At the r2SCAN+rVV10 level, ZrMoS4 in Cm (on the lattice of TiMoS4) shows a DOS within ~0.2 eV of E_F of 0.436 states/eV per atom.

At the PBE+D3(BJ) level, PbPtS4 in P-3m1, no. 164 (on the lattice of SnPtS4) (remark: without LO-TO splitting) shows a highest Γ-point phonon frequency of 321 1/cm.